First-principles data

## half-Heusler RhSbZr
r²SCAN results
density: 8.39 g/cm³
energy above competing phases: -372 meV/atom
cohesive energy: 5.68 eV/atom

## CrZn (space group Pm$\bar{3}$m, no. 221)
GGA-PBE results
energy of formation: 0.2 eV/atom

## FeGa$_{2}$Zn$_{11}$ (space group C2/m, no. 12)
GGA-PBE results
density: 7.20 g/cm³
energy above competing phases: 54 meV/atom
cohesive energy: 1.60 eV/atom
states at Fermi level: 0.27 per eV per atom

## Ge$_{2}$LuRu$_{2}$ (space group I4/mmm, no. 139)
r²SCAN results
calculated band gap: 0.0 eV

## CuMgPt$_{2}$ (space group P4/mmm, no. 123)
GGA-PBE results
centre of the filled Cu d states: -2.15 eV

## YCo4Ni (space group P6/mmm)
GGA-PBE results
density: 7.71 g/cm³
energy above competing phases: 39 meV/atom
cohesive energy: 4.98 eV/atom
states at Fermi level: 1.39 per eV per atom

## Ba$_{2}$Cu$_{4}$La$_{3}$O$_{11}$ (space group I4mm, no. 107)
r²SCAN results
density: 6.65 g/cm³
energy above competing phases: 33 meV/atom
cohesive energy: 5.43 eV/atom
states at Fermi level: 0.29 per eV per atom

## Zr5Sb3 (space group P63/mcm)
PBEsol, harmonic results
lowest optical phonon at Γ (negative if imaginary) by PBEsol: 43 cm⁻¹
highest phonon at Γ without the LO shift by PBEsol: 274 cm⁻¹
lowest phonon among the waves that double the cell (negative if imaginary) by PBEsol: -46 cm⁻¹
most imaginary phonon (negative, or 0 if there is none) by PBEsol: -46 cm⁻¹
top of the phonon spectrum by PBEsol: 274 cm⁻¹

## rubidium cadmium trifluoride (space group Pm$\bar{3}$m, no. 221)
r2SCAN+rVV10 results
density: 5.00 g/cm³
energy above competing phases: -12 meV/atom
cohesive energy: 3.71 eV/atom
lab value: density = 4.971 g/cm³ (perovskite (cubic), 298 K, X-ray)

## Co$_{2}$FeInSe$_{4}$ (space group I2$_{1}$2$_{1}$2$_{1}$, no. 24)
GGA-PBE results
energy of formation: -0.1 eV/atom

## Cl$_{4}$CuMo (space group R$\bar{3}$, no. 148)
r2SCAN+rVV10 results
volume: 24 Å³/atom

## Al$_{3}$Li$_{3}$Ni$_{2}$O$_{8}$ (space group R$\bar{3}$m, no. 166)
r²SCAN results
calculated band gap: 2.7 eV

## LiO$_{2}$Tl (space group I4$_{1}$/amd, no. 141)
r²SCAN results
energy of formation: -1.2 eV/atom

## Cs$_{2}$F$_{6}$IrNa (space group Fm$\bar{3}$m, no. 225)
r²SCAN results
electronic permittivity by r2SCAN: 2.50

## lanthanum triiodide (space group Cmcm, no. 63)
r2SCAN+rVV10 results
density: 5.52 g/cm³
cohesive energy: 3.92 eV/atom
lab value: density = 5.63 g/cm³, cohesive energy = 3.67 eV per atom (heats of formation)

## Ba$_{3}$Mn$_{2}$O$_{6}$Zn (space group C2, no. 5)
HSE results
volume: 17 Å³/atom